Y₂Pd₃GaGe₄ (space group P4̄m2) | r2SCAN | Vzz at the Y nucleus 5.24 ×10²¹ V/m² | η of the EFG at Y 0.06 | Vzz at the Ga nucleus -2.96 ×10²¹ V/m² | η of the EFG at Ga 0.00 | magnitude of CQ(Ga) 12.2 MHz | max. NQR freq. (Ga) 6.12 MHz
Ni8Ge2P (space group Immm) | r2SCAN | bulk resistivity times mean free path along the axis where the product is largest 18.2 ×10⁻¹⁶ Ω m²
Ti₂AgZn₃ (space group P4/mmm) | r2SCAN | mean atoms-in-molecules (AIM) charge on Ti 1.00 e | mean atoms-in-molecules (AIM) charge on Ag -0.25 e | mean atoms-in-molecules (AIM) charge on Zn -0.59 e
K3Tl3MnO8 (space group R-3m) | r2SCAN | m* of holes parallel to the (001) plane 1.6 m_e | hole effective mass along c 5.8 m_e
ScIBr (space group P2₁/m) | r2SCAN+rVV10 | in-plane electron mass 1.6 m_e | density of states effective mass for electrons 6.9 m_e | CB effective density of states at 300 K 4.5e+20 cm⁻³ | ΔE to next CB (same spin) 0.06 eV | hole effective mass mp* 1.7 m_e | in-plane effective mass of holes 1.1 m_e
Rh₃CuGa₄ (space group I4/mmm) | r2SCAN | hyperbolic bandwidth 0.00 eV | average interband contribution to Im(ε) in the 800–2500 nm range 39
TiV₅Ga₂ (space group P4̄m2) | r2SCAN | nearest-neighbour spacing d(V–V) 2.41 Å | shortest Ti–V distance 2.44 Å | shortest V–Ga distance 2.70 Å
KLiO (space group Cmce) | r2SCAN | bulk/shear modulus ratio 2.68 | longitudinal sound velocity 5.02 km/s | speed of sound (transverse waves) 2.51 km/s | Debye-averaged speed of sound 2.81 km/s | θ_Debye 343 K | minimum lattice thermal conductivity 0.94 W/(m·K)
Sr2MgUS5 (space group Cmc21) | r2SCAN shifted to the HSE06 gap | RI (long-wavelength limit) 2.24 | clamped-ion dielectric permittivity ε(∞) 5.00 | refractive index at 589 nm 2.37 | birefringence Δn at long wavelengths 0.167 | optical birefringence at 589 nm 0.299 | direct absorption edge (α = 1 μm⁻¹) 2.46 eV
Ca₂Fe₂O₇ (space group Imma) | r2SCAN+U | Ca 3d partial density of states at the Fermi level per eV per Ca atom 0.014 | Fe 3d partial density of states at the Fermi level per eV per Fe atom 0.071 | O 2p partial density of states at the Fermi level per eV per O atom 0.23
Ba2Au3Sn4Sb (space group P-4m2) | r2SCAN | average Bader volume of Ba 28.0 Å3 | average Bader volume of Au 29.1 Å3 | average Bader volume of Sn 25.7 Å3 | average Bader volume of Sb 30.8 Å3
Sc₈Fe₂Pt (space group C2/m) | r2SCAN | Sc 3d partial density of states at the Fermi level per eV per Sc atom 0.72 | Fe 3d partial density of states at the Fermi level per eV per Fe atom 0.55 | Pt 5d partial density of states at the Fermi level per eV per Pt atom 0.085
MgAgAu4 (space group C2/m) | r2SCAN | Im ε_inter at ħω = 3 eV 6.4 | Im ε_inter at ħω = 5 eV 4.4
Sc₆NbAl₅ (space group Immm) | r2SCAN | d ln μ/d ln V of the magnetic moment μ 0.91 | bulk modulus 85.0 GPa
ZrNiRhGa (space group I4̄m2) | r2SCAN | Vzz at the Zr nucleus 0.97 ×10²¹ V/m² | η of the EFG at Zr 0.00 | magnitude of CQ(Zr) 4.12 MHz | max. NQR freq. (Zr) 1.24 MHz | Vzz at the Ni nucleus -5.04 ×10²¹ V/m² | η of the EFG at Ni 0.00
MnPd₃In₂ (space group P4/mmm) | r2SCAN | average Bader volume of Mn 11.7 Å3 | average Bader volume of Pd 18.6 Å3 | average Bader volume of In 16.1 Å3